Calculated properties

Crystal, Space group, Functional, Result
trigonal CSi5, No. 156, PBEsol, energy of formation 0.27 eV per atom
cubic InBa2PO6, No. 225, LDA, volume 12.1 Å³ per atom
orthorhombic BiCuLa2S5, No. 46, HISS, volume 21.8 Å³ per atom
hexagonal BiTeF, No. 186, PBEsol, lowest optical phonon at the zone centre (negative if imaginary) 11.73 cm⁻¹; mean electronic relative permittivity 9.521; lattice thermal conductivity along the c axis at 300 K 0.603 W/(m K); long-wavelength refractive index (mean over directions) 3.086
tetragonal MgAg2GeTe4, No. 82, LDA, lowest optical phonon at the zone centre (negative if imaginary) 24.92 cm⁻¹
tetragonal rutile vanadium(IV) oxide, -, PBEsol, density of states within about 0.2 eV of the Fermi level 0.507 states/eV per atom; spin polarisation near the Fermi level 82.80 %; largest spin moment on one atom 0.802 μB
CdPO2Cl, P21/m, HSE06, calculated smallest direct gap 3.409 eV
cubic Cu3Ni, No. 221, r2SCAN, energy of formation 0.03 eV per atom